compound	space group	case	functional	result
BaCoC2O6	R-3m	spins alternating (10-11) planes	r2SCAN+rVV10	maximum site-projected spin moment 2.656 Bohr magnetons
thortveitite-type indium germanate	C2/m, #12	-	DFT (r2SCAN)	electron effective mass 0.26 m_e
monoclinic SrTiN₂O₈	C2/c, #15	-2.4% (100) biaxial strain	DFT-PBEsol	hole effective mass (harmonic mean over directions) 1.464 m_e; strain-induced change in total energy 7.894 meV/atom; average of the two in-plane principal stresses (tension taken as positive) -4.246 GPa
Co4PtAl3	P4mm	-	DFT (r2SCAN)	ΔEf -0.34 eV per atom
MgCd5Se6	P-62m	-	DFT-PBEsol	ΔEf -0.59 eV per atom
rhombohedral Rb₂ZrI₃Br₃	R-3m, #166	at a pressure of 1 GPa	hybrid DFT (HSE06)	calculated minimum direct band gap 2.779 eV
orthorhombic Ag₃VSe₄	Imm2, #44	-	BEEF-vdW	density of states within about 0.4 eV of the Fermi energy 0.304 states/eV per atom; spin polarization around the Fermi energy -6.00 %; maximum site-projected spin moment 0.603 Bohr magnetons
SO2	Aea2	at 6 GPa	rev-vdW-DF2	hole effective mass (harmonic mean over directions) 1.430 m_e